Calculated properties

crystal & symmetry & system & functional & result \\
\hline
orthorhombic AlMnTa(011) surface & No. 74 & - & RPBE & energy of hydrogen adsorption with the revised Perdew–Burke–Ernzerhof (RPBE) functional -0.77 eV; energy of sulfur adsorption with the revised Perdew–Burke–Ernzerhof (RPBE) functional -2.71 eV; hydrogen adsorption energy minus sulfur adsorption energy calculated with the RPBE functional 1.94 eV \\
tetragonal IrNb$_{5}$Ta$_{2}$ & No. 139 & - & RPBE & energy of hydrogen adsorption with the revised Perdew–Burke–Ernzerhof (RPBE) functional -0.853 eV \\
orthorhombic GaPdSm(101) surface & No. 62 & - & RPBE & energy of hydrogen adsorption with the revised Perdew–Burke–Ernzerhof (RPBE) functional -0.37 eV \\
orthorhombic Ga$_{8}$Au$_{3}$Tb$_{3}$(001) surface & No. 71 & slab: large & RPBE & energy of hydrogen adsorption with the revised Perdew–Burke–Ernzerhof (RPBE) functional -0.068 eV \\
tetragonal Zn$_{4}$Pt$_{2}$Ca(100) surface & No. 136 & - & RPBE & energy of hydrogen adsorption with the revised Perdew–Burke–Ernzerhof (RPBE) functional 0.00 eV \\
trigonal Co$_{4}$Fe$_{3}$Ge$_{2}$(01$\bar{1}$3) surface & No. 164 & - & RPBE & energy of hydrogen adsorption with the revised Perdew–Burke–Ernzerhof (RPBE) functional -0.566 eV; CO adsorption energy (RPBE) -1.36 eV; RPBE adsorption energy difference ΔE_H − ΔE_CO 0.79 eV \\
AuCu3-type UGe$_{3}$(111) surface & - & - & RPBE & energy of hydrogen adsorption with the revised Perdew–Burke–Ernzerhof (RPBE) functional 0.56 eV; CH$_{3}$ adsorption energy (RPBE) 0.97 eV; RPBE adsorption energy difference ΔE_H − ΔE_CH$_{3}$ -0.42 eV \\
MnFeGa & Pnma & (210) surface & RPBE & energy of hydrogen adsorption with the revised Perdew–Burke–Ernzerhof (RPBE) functional -0.62 eV \\
Ru$_{2}$Tl$_{2}$O$_{7}$ pyrochlore(110) surface & - & - & RPBE & energy of hydrogen adsorption with the revised Perdew–Burke–Ernzerhof (RPBE) functional -1.45 eV; CH$_{3}$ adsorption energy (RPBE) 0.12 eV; RPBE adsorption energy difference ΔE_H − ΔE_CH$_{3}$ -1.58 eV \\
orthorhombic SnCu$_{5}$La(011) surface & No. 62 & - & RPBE & energy of hydrogen adsorption with the revised Perdew–Burke–Ernzerhof (RPBE) functional -0.30 eV; energy of oxygen adsorption with the revised Perdew–Burke–Ernzerhof (RPBE) functional -0.89 eV; hydrogen adsorption energy minus oxygen adsorption energy calculated with the RPBE functional 0.58 eV \\
monoclinic CoZr$_{2}$P(10$\bar{1}$) surface & No. 11 & - & RPBE & energy of hydrogen adsorption with the revised Perdew–Burke–Ernzerhof (RPBE) functional -0.76 eV; energy of chlorine adsorption with the revised Perdew–Burke–Ernzerhof (RPBE) functional -2.00 eV; hydrogen adsorption energy minus chlorine adsorption energy calculated with the RPBE functional 1.24 eV \\
Ni$_{3}$Mg$_{2}$Si Laves phase & - & - & RPBE & energy of hydrogen adsorption with the revised Perdew–Burke–Ernzerhof (RPBE) functional -0.73 eV; energy of sulfur adsorption with the revised Perdew–Burke–Ernzerhof (RPBE) functional -2.41 eV; hydrogen adsorption energy minus sulfur adsorption energy calculated with the RPBE functional 1.68 eV \\
orthorhombic CaNi$_{2}$O$_{5}$(001) surface & No. 59 & - & RPBE & energy of hydrogen adsorption with the revised Perdew–Burke–Ernzerhof (RPBE) functional -1.14 eV \\
tetragonal Ni$_{2}$ThGe$_{2}$(103) surface & No. 139 & - & RPBE & energy of hydrogen adsorption with the revised Perdew–Burke–Ernzerhof (RPBE) functional -0.02 eV; CH$_{3}$ adsorption energy (RPBE) 1.04 eV; RPBE adsorption energy difference ΔE_H − ΔE_CH$_{3}$ -1.06 eV \\
tetragonal Tc$_{2}$Mg$_{5}$(001) surface & No. 139 & - & RPBE & energy of hydrogen adsorption with the revised Perdew–Burke–Ernzerhof (RPBE) functional -0.20 eV \\
orthorhombic NiSc$_{4}$Te & No. 62 & - & RPBE & energy of hydrogen adsorption with the revised Perdew–Burke–Ernzerhof (RPBE) functional -1.00 eV; energy of sulfur adsorption with the revised Perdew–Burke–Ernzerhof (RPBE) functional -3.65 eV; hydrogen adsorption energy minus sulfur adsorption energy calculated with the RPBE functional 2.65 eV \\